First-principles data

Sr3Al2Si2 in Immm, No. 71, point defect Sn_Si, doped with 25% tin by r2SCAN → density of states within about 0.4 eV of the Fermi level 0.293 states/eV per atom
Pd2Ni3GeSi3 in Amm2, neutral Ge vacancy, 36-atom cell by PBEsol → density of states within about 0.4 eV of the Fermi level 0.374 states/eV per atom
Sr2PdAu5Ga2 in P4mm, No. 99 by LDA → density of states within about 0.4 eV of the Fermi level 0.372 states/eV per atom
Ca3ScAu4 in P4/mmm, No. 123, point defect Ga_Au (14-fold site), 1 out of 16 by PBEsol (remark: doubtful) → density of states within about 0.4 eV of the Fermi level 0.572 states/eV per atom
La4Cu2O in I4/mmm, No. 139 by r2SCAN → density of states within about 0.4 eV of the Fermi level 0.782 states/eV per atom
Sr2Ag3Zn4Sn in P-4m2, No. 115, neutral point defect v_Sr, 30-atom supercell by HSE06 → density of states within about 0.4 eV of the Fermi level 0.346 states/eV per atom
Hf3PtCu2Zn3 in P-62m, No. 189, point defect Cd_Zn, doped with 16.7% cadmium by HSE06 → density of states within about 0.4 eV of the Fermi level 0.529 states/eV per atom
Ta3FeCo7Sn in R3m by r2SCAN → density of states within about 0.4 eV of the Fermi level 1.062 states/eV per atom, spin polarisation near the Fermi level -19.98 %, largest spin moment on one atom 2.268 μB
In3S4 in I41/amd, V substituting for In (6-fold site), 1 in 12 by PBEsol → density of states within about 0.4 eV of the Fermi level 0.328 states/eV per atom, spin polarisation near the Fermi level -10.49 %, net spin moment of the cell 2.223 μB, largest spin moment on one atom 1.934 μB
L12 AuCu3 in Pm-3m, W substituting for Au, 1 in 8 by r2SCAN → density of states within about 0.4 eV of the Fermi level 0.368 states/eV per atom
BaAuIn2Si in I4mm, No. 107, neutral point defect v_Si, 25-atom supercell by r2SCAN → density of states within about 0.4 eV of the Fermi level 0.396 states/eV per atom
MgMnIn4Se5S3 in P1 by r2SCAN → density of states within about 0.4 eV of the Fermi level 0.080 states/eV per atom, spin polarisation near the Fermi level 91.72 %, largest spin moment on one atom 4.364 μB
TaSe2 in P-6m2, No. 187, point defect W_Ta (site 2 of 3), 1 out of 16 by rev-vdW-DF2 (remark: doubtful: the cells may differ in a second way, such as a distortion that only some of them made, so their differences needn't come from the stated change) → density of states within about 0.4 eV of the Fermi level 0.643 states/eV per atom
NiZn6 in Cmcm, No. 63, point defect Al_Zn (next to 2 Ni and 7 Zn), 1 out of 24 by r2SCAN → density of states within about 0.4 eV of the Fermi level 0.249 states/eV per atom
SrZn2Al5 in Immm, No. 71, point defect Ga_Al (7-fold site), 1 out of 20 by HSE03 → density of states within about 0.4 eV of the Fermi level 0.232 states/eV per atom
Nb14AlB13 in C2, No. 5 by r2SCAN → density of states within about 0.4 eV of the Fermi level 0.238 states/eV per atom
CaLa3Bi4 in Pm-3m by SOGGA → density of states within about 0.4 eV of the Fermi level 0.726 states/eV per atom
Nb2RhCo2 in P4/mbm, No. 127, point defect Ni_Rh, 1 out of 6 by SG4 → density of states within about 0.4 eV of the Fermi level 0.871 states/eV per atom
Sr6PtBi2 in P-62m, No. 189, neutral point defect Pt_Bi, 27-atom supercell by vdW-DF-cx → density of states within about 0.4 eV of the Fermi level 0.612 states/eV per atom
Ti6GaSn2 in P31m, No. 157, neutral point defect Sn_Ti (11-fold site), 27-atom supercell by PBEsol → density of states within about 0.4 eV of the Fermi level 0.917 states/eV per atom
SrMgSc2Au4 in R-3m, Hf substituting for Sc, 1 in 8 by PBEsol → density of states within about 0.4 eV of the Fermi level 0.611 states/eV per atom
Cu8Sb in I4/mmm, No. 139 by r²SCAN+SOC → density of states within about 0.4 eV of the Fermi level 0.300 states/eV per atom
Sc3VRu4 in P4/mmm, No. 123, point defect Zr_Sc (14-fold site), 1 out of 12 by r2SCAN (remark: doubtful) → density of states within about 0.4 eV of the Fermi level 0.505 states/eV per atom
In2Ga2STe3 in R3m, No. 160, neutral point defect v_Te (next to 6 In), 32-atom supercell by HSE06 → density of states within about 0.4 eV of the Fermi level 0.288 states/eV per atom
NiAu4Cu2 in I4/mmm, No. 139 by PBEsol → density of states within about 0.4 eV of the Fermi level 0.474 states/eV per atom
LaRu2Ga2 in I4/mmm, No. 139 by r2SCAN → density of states within about 0.4 eV of the Fermi level 0.734 states/eV per atom
ScIn2Hf4N7 in C2/m, No. 12, point defect Pb_In, 1 out of 4 by r²SCAN+SOC → density of states within about 0.4 eV of the Fermi level 0.178 states/eV per atom
TiTaCo2Al4 in P4mm, No. 99, neutral point defect v_Ti, 32-atom supercell by r²SCAN+rVV10 → density of states within about 0.4 eV of the Fermi level 0.656 states/eV per atom
Ru3Rh2CoAl6 in Immm, neutral Co-on-Ru antisite (site 2 of 2), 24-atom cell by optB86b-vdW → density of states within about 0.4 eV of the Fermi level 0.391 states/eV per atom
AgF3 in Im-3 by TM → density of states within about 0.4 eV of the Fermi level 0.251 states/eV per atom
orthorhombic SrCuO2 by N12 → density of states within about 0.4 eV of the Fermi level 0.177 states/eV per atom
Hf2VC3 in P-3m1, No. 164 by HSE06 → density of states within about 0.4 eV of the Fermi level 0.241 states/eV per atom